Compound & Space group & System & Functional & Remark & Result \\
\hline
beta-Ga2O3 & C2/m & P on Ga's site, charge +2, at a 4-fold site of Ga, Cs symmetry, local vibrational mode: the 2nd highest of 4 & RPBE at r2SCAN's lattice & its lab check passed, but had no case like this & harmonic wavenumber 944 1/cm \\
amorphous phase of InGaZnO$_{4}$ (270 K/ps quench) & - & Ga atom (bonded to 4 O at 1.80 to 1.89 Å) (the higher in coupling of 2 such), defect-free, melt-quenched sample 2 & LAK on r2SCAN geometries & such values missed their lab check; a learned potential made the glass & ⁷¹Ga NMR quadrupolar coupling parameter C_Q 19.1 MHz \\